Computed values

crystal; space group; theory; formation energy [eV per atom]
wurtzite-derived orthorhombic zinc tin nitride; #33; hybrid DFT (HSE06); 0.02
CaScSb; #139; r2SCAN+rVV10; -1.01
CrZr8Ge7O32; #82; hybrid DFT (HSE06); -2.67
Ru4ZnP2; #123; DFT (r2SCAN); -0.24